Simulation summary

Task: estimate the r2SCAN meta-GGA result for K2Sn2O3 (space group I213, No. 199).
Answer: electron Frohlich coupling 1.88, electron polaron binding 93 meV, electron polaron mass 1.4 m_e, hole Frohlich coupling 0.942, hole polaron binding 46 meV and hole polaron mass 0.30 m_e

Q: What does r2SCAN with spin–orbit coupling give for p-type carriers in Cr2ZrO8 (space group P-3m1, No. 164)?
A: The highest power factor over relaxation time (300 K) is 27 ×10¹⁰ W/(m K² s), the highest power factor over relaxation time (600 K) is 34 ×10¹⁰ W/(m K² s) and the highest power factor over relaxation time (900 K) is 34 ×10¹⁰ W/(m K² s).

Task: estimate the r2SCAN+U result for CaV4O9 (space group P4/n, No. 85).
Answer: rms displacement along one axis at 298 K (Ca) 0.083 Å, rms displacement along one axis at 298 K (V) 0.071 Å and rms displacement along one axis at 298 K (O) 0.093 Å

Q: What does r2SCAN meta-GGA give for Na3Ca3AlP4 (space group P63mc, No. 186)?
A: The static permittivity is 13.7.